Calculated properties

gas-phase dissociative ionization e⁻ + GaCl3(PMe3) → GaCl2(PMe3) + Cl⁺ + 2 e⁻ | B2GP-PLYP-D3(BJ)//ωB97X-D3(BJ) (remark: not checked against measurements) | Eth (thermochemical, 0 K) 17.39 eV
dissociative electron capture by gaseous SiCl2I2 to give SiCl2I + I⁻ | B2GP-PLYP-D3(BJ)//ωB97X-D3(BJ) (remark: not checked against measurements) | Eth (thermochemical, 0 K) 0.06 eV
CF3N⁺ (rearranged) + O + 2e⁻ channel in the electron ionization of gas-phase CF3NO, parent molecule: trifluoronitrosomethane | CCSD(T)//ωB97X-D3(BJ) | Eth (thermochemical, 0 K) 16.37 eV
dissociative electron ionisation of an isolated SnF2(OH) molecule into SnF2⁺, neutral OH and 2 outgoing electrons | PBE0-D3(BJ)//ωB97X-D3(BJ) (remark: not checked against measurements) | Eth (thermochemical, 0 K) 12.54 eV
ionizing collision of an electron with a free SiHFI2 molecule producing SiHI2 + F⁺ + 2e | ωB97M-V//ωB97X-D3(BJ) (remark: not checked against measurements) | Eth (thermochemical, 0 K) 23.77 eV
gas-phase dissociative electron attachment e⁻ + ZnH(SMe) → ZnH + SMe⁻ | PBE0-D3(BJ)//ωB97X-D3(BJ) (remark: not checked against measurements) | Eth (thermochemical, 0 K) 1.57 eV
gas-phase ion-pair formation e⁻ + GaMe(OiPr) → GaMe⁺ + OiPr⁻ + e⁻ | r2SCAN-D4//ωB97X-D3(BJ) (remark: not checked against measurements) | Eth (thermochemical, 0 K) 8.49 eV
dissociative electron capture by gaseous C2F5Br to give CF3CFBr + F⁻, parent molecule: bromopentafluoroethane | PBE0-D3(BJ)//ωB97X-D3(BJ) (remark: not checked against measurements) | Eth (thermochemical, 0 K) 1.55 eV
dissociative attachment of a free electron to an isolated PtI molecule to form Pt⁻ and I | CCSD(T)//ωB97X-D3(BJ) (remark: not checked against measurements; includes a large, rough spin-orbit shift) | Eth (thermochemical, 0 K) 0.37 eV
gas-phase dissociative ionization e⁻ + InMe(tBu) → In(tBu) + CH3⁺ + 2 e⁻ | PBE0-D3(BJ)//ωB97X-D3(BJ) (remark: not checked against measurements) | Eth (thermochemical, 0 K) 11.18 eV
gas-phase electron–WOCl3 collision process yielding the WOCl2⁺ fragment ion, a neutral Cl atom and 2 free electrons | r2SCAN-D4//ωB97X-D3(BJ) (remark: not checked against measurements) | Eth (thermochemical, 0 K) 12.46 eV
ionizing collision of an electron with a free GeCl2I2 molecule producing GeClI2 + Cl⁺ + 2e | CCSD(T)//ωB97X-D3(BJ) (remark: not checked against measurements) | Eth (thermochemical, 0 K) 16.50 eV
the gas-phase dissociative ionization e⁻ + SbH2(OEt) → SbH(OEt)⁺ + H + 2 e⁻ | CCSD(T)//ωB97X-D3(BJ) (remark: not checked against measurements) | Eth (thermochemical, 0 K) 10.30 eV
gas-phase electron–AlH2Cl collision process yielding the AlH2⁺ fragment ion, a neutral Cl atom and 2 free electrons | r2SCAN-D4//ωB97X-D3(BJ) (remark: not checked against measurements) | Eth (thermochemical, 0 K) 12.34 eV
the gas-phase dissociative electron attachment e⁻ + Nb(NMe2) → Nb + NMe2⁻ | ωB97M-V//ωB97X-D3(BJ) (remark: not checked against measurements) | Eth (thermochemical, 0 K) 2.88 eV
gas-phase dissociative ionization e⁻ + SiCl2(py) → SiCl2 + pyridine⁺ + 2 e⁻, py: pyridine | PBE0-D3(BJ)//ωB97X-D3(BJ) (remark: not checked against measurements) | Eth (thermochemical, 0 K) 10.04 eV
dissociative electron capture by gaseous MoO2ClI to give MoOClI + O⁻ | ωB97M-V//ωB97X-D3(BJ) (remark: not checked against measurements; unsure, as CCSD(T) disagrees) | Eth (thermochemical, 0 K) 4.23 eV
gas-phase ion-pair formation e⁻ + SnMe(OH)3 → SnMe(OH)2⁺ + OH⁻ + e⁻ | r2SCAN-D4//ωB97X-D3(BJ) (remark: not checked against measurements) | Eth (thermochemical, 0 K) 9.42 eV
electron-impact ion-pair formation from gas-phase Pt(PF3)3 yielding Pt(PF3)2⁺ and PF3⁻ | r2SCAN-D4//ωB97X-D3(BJ) (remark: not checked against measurements) | Eth (thermochemical, 0 K) 10.37 eV
gas-phase dissociative ionization e⁻ + CpH → C5H5 (SMILES [C]1=CCC=C1) + H⁺ + 2 e⁻, parent molecule: cyclopentadiene | CCSD(T)//ωB97X-D3(BJ) | Eth (thermochemical, 0 K) 18.53 eV
gas-phase dissociative ionization e⁻ + CuH(dmap) → Cu(dmap) + H⁺ + 2 e⁻, dmap: 1-dimethylamino-2-propoxo | ωB97M-V//ωB97X-D3(BJ) (remark: not checked against measurements) | Eth (thermochemical, 0 K) 15.76 eV
the gas-phase dissociative ionization e⁻ + BeBr → Be + Br⁺ + 2 e⁻ | PBE0-D3(BJ)//ωB97X-D3(BJ) (remark: not checked against measurements) | Eth (thermochemical, 0 K) 15.18 eV
gas-phase electron-impact dissociative ionization Au(PH3) + e⁻ → Au⁺ + PH3 + 2e⁻ | ωB97M-V//ωB97X-D3(BJ) (remark: not checked against measurements; unsure, as CCSD(T) disagrees) | Eth (thermochemical, 0 K) 9.63 eV
dissociative electron attachment to gas-phase BH(NH2) producing BH⁻ and NH2 | PBE0-D3(BJ)//ωB97X-D3(BJ) (remark: not checked against measurements) | Eth (thermochemical, 0 K) 4.95 eV
gas-phase dissociative electron attachment e⁻ + SnMe2(vinyl) → SnMe(vinyl)⁻ + CH3 | r2SCAN-D4//ωB97X-D3(BJ) (remark: not checked against measurements) | Eth (thermochemical, 0 K) 0.48 eV
ionizing collision of an electron with a free GeHF2 molecule producing GeF2 + H⁺ + 2e | ωB97M-V//ωB97X-D3(BJ) (remark: not checked against measurements) | Eth (thermochemical, 0 K) 14.38 eV
gas-phase electron-impact dissociative ionization TaI + e⁻ → Ta⁺ + I + 2e⁻ | B2GP-PLYP-D3(BJ)//ωB97X-D3(BJ) (remark: not checked against measurements; includes a large, rough spin-orbit shift; a ground state's spin is unsure; an atom's spin-orbit lowering may be too small) | Eth (thermochemical, 0 K) 10.11 eV
gas-phase dissociative electron attachment e⁻ + GeCpMe3 → GeMe3 + Cp⁻ | PBE0-D3(BJ)//ωB97X-D3(BJ) (remark: not checked against measurements) | Eth (thermochemical, 0 K) 0.97 eV
gas-phase ion-pair formation e⁻ + SnMe2I2 → SnMeI2⁻ + CH3⁺ + e⁻ | PBE0-D3(BJ)//ωB97X-D3(BJ) (remark: not checked against measurements) | Eth (thermochemical, 0 K) 9.55 eV
the gas-phase dissociative ionization e⁻ + RuO2H2 → RuO2H + H⁺ + 2 e⁻ | ωB97M-V//ωB97X-D3(BJ) (remark: not checked against measurements) | Eth (thermochemical, 0 K) 16.41 eV
gas-phase electron–CoHF2 collision process yielding the CoF2⁺ fragment ion, a neutral H atom and 2 free electrons | B2GP-PLYP-D3(BJ)//ωB97X-D3(BJ) (remark: not checked against measurements; spin-contaminated) | Eth (thermochemical, 0 K) 12.23 eV
the gas-phase dissociative ionization e⁻ + CF2Br2 → CFBr2 + F⁺ + 2 e⁻ | PBE0-D3(BJ)//ωB97X-D3(BJ) | Eth (thermochemical, 0 K) 22.12 eV